Computed values

[r2SCAN+D3(BJ)] KCaSb (space group P4/nmm, tetragonal) (remark: doubtful: it includes the strain energy of another functional's geometry): enthalpy of formation = -0.98 eV per atom
[DFT-PBEsol] Ti3Sn (space group Pm-3m, cubic), under biaxial strain of +1.6% in the (001) plane, other dimensions fixed: near-Fermi-level density of states (DOS, window half-width ≈ 0.2 eV) = 1.504 states/eV per atom, mean Fermi speed = 1.955 10⁵ m/s, E_strain = 6.810 meV/atom, ⟨σ∥⟩ (tension positive) = 3.771 GPa
[rev-vdW-DF2] Bi2InSe4Cl (space group C2/m, monoclinic) (remark: doubtful: it includes the strain energy of another functional's geometry): enthalpy of formation = -0.55 eV per atom
[DFT-PBEsol] RbCaAt3 (space group P63/mmc, hexagonal): harmonic average of the effective mass of holes over crystal directions = 0.766 m_e, single-crystal elastic constant C11 = 22.28 GPa, single-crystal elastic constant C12 = 8.79 GPa, single-crystal elastic constant C13 = 4.69 GPa, single-crystal elastic constant C33 = 19.39 GPa
[vdW-DF-cx] LiVCoAl (space group F-43m, cubic), +2.4% isotropic strain within the (001) plane: E_strain = 10.65 meV/atom, ⟨σ∥⟩ (tension positive) = 6.011 GPa
[PET-OMAD-S (machine-learned potential)] Nb4V2CN5 (space group P3m1, trigonal) (remark: without LO-TO splitting): maximum zone-center phonon frequency (no LO-TO splitting) = 771 1/cm
[DFT-PBEsol] Cu2ZnGeTe2Se2 (space group P1, triclinic) (remark: without LO-TO splitting): maximum zone-center phonon frequency (no LO-TO splitting) = 236 1/cm
[DFT-PBEsol] MgSiF6 (space group Fm-3m) (remark: without LO-TO splitting): maximum zone-center phonon frequency (no LO-TO splitting) = 734 1/cm